Computed values

Q: What does N12 give for orthorhombic Ag3LaSi2Zn [No. 38] (remark: doubtful: it includes the strain energy of another functional's geometry)?
A: The E_form is -0.41 eV atom⁻¹.

Task: estimate the PBEsol result for BaYLiTe3 [Cmcm].
Answer: crystal density 5.501 g/cm3, mean nearest-neighbour (NN) spacing 2.888 Å, cell length a 4.485 Å, lattice parameter b 14.69 Å, unit cell dimension c 11.29 Å and average distance from the Li site to its 4 nearest neighbors 2.718 Å

Q: What does LDA give for In2GeS4 [I-4m2] (remark: doubtful: it includes the strain energy of another functional's geometry)?
A: The E_form is -0.47 eV atom⁻¹.

Q: What does PBEsol give for monoclinic Fe3NiPt2 [No. 12] (at 9 GPa)?
A: The net magnetic moment μ is 1.57 μB per atom.

Q: What does LAK give for cubic RuTa15 [No. 221] (at 10 GPa)?
A: The theoretical energy band gap is 0.00 eV.

Task: estimate the r²SCAN result for monoclinic Cr2Mg2O7 [No. 12] (parallel spin configuration) (remark: doubtful: the cell isn't fully relaxed).
Answer: V/N 11.8 Å³/atom

Task: estimate the r²SCAN result for tetragonal ordered SrZn1.5Cd2.5 [No. 115] (lattice parameters set to Sr2Zn3Al5 values).
Answer: mean nearest-neighbour (NN) spacing 2.733 Å and d_avg (Cd site to first-shell neighbours) 2.718 Å

Q: What does revTPSS give for Cd2Be3Te5 [I-4m2] (remark: doubtful)?
A: The effective mass of electrons is 0.23 m0.

Q: What does PBEsol give for orthorhombic In2N4ScY [No. 25]?
A: The effective mass of electrons is 0.24 m0.

Q: What does MACE-MPA-0 (machine-learned potential) give for Sr2Bi2S7 [Imma]?
A: The V/N is 26.8 Å³/atom.

Q: What does r²SCAN give for WCuAl [Imma]?
A: The crystal density is 11.38 g/cm3, the mean nearest-neighbour (NN) spacing is 2.533 Å, the cell length a is 4.774 Å, the lattice parameter b is 4.960 Å, the unit cell dimension c is 6.763 Å and the average distance from the W site to its 16 nearest neighbors is 2.869 Å.

Q: What does LDA give for tetragonal Au2In4Sn [No. 107]?
A: The density of states N(E) averaged over approximately E_F ± 0.2 eV is 0.428 states/eV per atom.